Simulation summary

Sn0.45Al0.28In0.27O1.725 glass
functional: r2SCAN+rVV10
remark: a learned potential made the glass
harmonic heat capacity (100 K): 0.165 J/(g K)
harmonic heat capacity (150 K): 0.252 J/(g K)
harmonic heat capacity (200 K): 0.323 J/(g K)
harmonic heat capacity (250 K): 0.377 J/(g K)
harmonic heat capacity (300 K): 0.418 J/(g K)
harmonic heat capacity (400 K): 0.470 J/(g K)

Al0.58Si0.22Sr0.2O1.51 glass
functional: r2SCAN+rVV10
remark: a learned potential made the glass
harmonic heat capacity (100 K): 0.246 J/(g K)
harmonic heat capacity (150 K): 0.378 J/(g K)
harmonic heat capacity (200 K): 0.488 J/(g K)
harmonic heat capacity (250 K): 0.578 J/(g K)
harmonic heat capacity (300 K): 0.651 J/(g K)
harmonic heat capacity (400 K): 0.755 J/(g K)

Sn0.56In0.39Si0.05O1.805 glass
functional: r2SCAN+rVV10
remark: a learned potential made the glass
harmonic heat capacity (100 K): 0.160 J/(g K)
harmonic heat capacity (150 K): 0.237 J/(g K)
harmonic heat capacity (200 K): 0.296 J/(g K)
harmonic heat capacity (250 K): 0.341 J/(g K)
harmonic heat capacity (300 K): 0.374 J/(g K)
harmonic heat capacity (400 K): 0.417 J/(g K)

Hf0.61Ba0.39OxNy glass (N/(N+O) = 0.44)
functional: r2SCAN+rVV10
remark: a learned potential made the glass
harmonic heat capacity (500 K): 0.290 J/(g K)
harmonic heat capacity (600 K): 0.298 J/(g K)